Simulation summary

CaPu2Cl8 [C2/m]
functional: r2SCAN+rVV10
calculated band gap: 0.87 eV

BaSr10Ca2 [Fmmm]
functional: r²SCAN
calculated band gap: 0.00 eV

Sc2NbCo5Si2 [P4/mbm]
functional: r²SCAN
calculated band gap: 0.00 eV

C13H16N2O2 [Cc]
functional: HSE
calculated band gap: 4.02 eV